First-principles data

compound & case & method & remark & result \\
\hline
otherwise clean Ge(111)-2x2 adatom structure & reaction H* + H* → H2(g) (recombinative desorption) at an adatom and the nearest rest atom (Ge-H and Sn-H), 1.66 nm² slab cell & r2SCAN+rVV10 & not checked against measurements & E$_{rxn}$ to fully separated products 0.14 eV; reaction energy to the adsorbed products, before desorption 0.12 eV; desorption energy of the gaseous product 0.02 eV \\
wurtzite AlN & complex of Al-site B and Al-site B, charge +1, spin 1/2, about C1 symmetry, nucleus: B with 3 N at 1.52 Å, part of the defect, 2.84 Å from the atom with the most spin & PBEsol on HSE06 geometries & - & isotropic ¹¹B hyperfine coupling constant 1.39 MHz; dipolar hyperfine coupling T of ¹¹B (A∥ = a$_{iso}$ + 2T) 0.70 MHz; C$_{Q}$(¹¹B) 3.45 MHz; Voronoi spin population of the atom 0.005 electrons \\
(101)-oriented α-cristobalite SiO$_{2}$ with a single-silanol surface concentration of 4.9 × 10¹⁴ cm⁻² & C atom (in a molecule with no bond to the surface; bonded to 2 H, O and C; one of 2 alike) of intact adsorbed ethylene glycol, adsorbed at a surface density of 0.61 × 10¹⁴ per cm² & HSE06 ΔSCF on r2SCAN+rVV10 geometries & not checked against measurements & core-level C 1s binding-energy shift (relative to C bonded to 2 H, O and C in gaseous glycol, a mean over 2 such atoms) 0.17 eV \\
the gas-phase oxidative addition Rh(Me-amd)(CO) + PH3 → RhH(Me-amd)(PH2)(CO) & Me-amd: N,N'-dimethylacetamidinate & ωB97M-V//ωB97X-D3(BJ) & this method missed its lab check on transition metals' reaction enthalpies; the bond is only partly broken in the product & enthalpy change of the reaction at 298 K -119.7 kJ mol⁻¹; Gibbs free energy of reaction at 100 °C and 1 bar -60.6 kJ mol⁻¹; Gibbs free energy of reaction at 200 °C and 1 bar -44.5 kJ mol⁻¹; Gibbs free energy of reaction at 300 °C and 1 bar -28.6 kJ mol⁻¹; Gibbs free energy of reaction at 400 °C and 1 bar -12.9 kJ mol⁻¹ \\
CCHCH$_{2}$CHCCHCHC(a) → CCHCHCHCCHCHC(a) + H(a) on the Pt(111) facet & - & harmonic transition-state theory on rev-vdW-DF2 & this method missed its lab check on barriers & log10(k$_{1}$/s⁻¹), forward step, T = 200 °C 3.5; log10(k$_{1}$/s⁻¹), forward step, T = 300 °C 5.3; log10(k$_{1}$/s⁻¹), forward step, T = 400 °C 6.5; log10 of the backward rate constant in site⁻¹ s⁻¹ at 300 °C and unit coverages 4.9 \\
adsorbed RuO(OH) on Al/Ru-terminated RuAl(110) & - & rev-vdW-DF2 & - & shortest Ru_ads–Ru_surf distance 2.26 Å; closest Ru(ads)–Al(surf) contact 2.48 Å; closest O(ads)–Al(surf) contact 1.84 Å; closest O(ads)–Ru(surf) contact 2.02 Å; d$_{max}$(Ru-O) within the adsorbate 2.14 Å; oxygen–hydrogen bond length in the adsorbate 0.97 Å \\
rutile SnO$_{2}$ & complex of Sn-site Ga and Sn-site Zn, charge -2, spin 1/2, about Cs symmetry, nucleus: Sn with 6 O at 2.01 to 2.09 Å, 4.74 Å from the atom with the most spin & HSE06 hybrid DFT & - & Voronoi spin population of the atom -0.001 electrons \\
the reaction Ti(N(CH3)2)4* → Ti(N(CH3)2)3* + N(CH3)2* on Si-terminated C54-TiSi2(111) precovered with 8.8 Si per nm² & 1.82 nm² cell & rev-vdW-DF2 & this method missed its lab check on clean surfaces' barriers; the barrier may be far too high, as the path may not begin at the reactant's lowest pose; the search may have missed a lower arrangement of the layer & energy barrier for the surface reaction from the adsorbed initial state 0.53 eV; TS energy vs. gas-phase reactant -1.14 eV \\